First-principles data

At the r2SCAN level, Al4CdAs4S in R3m, #160 shows an ε(0) of 10.1.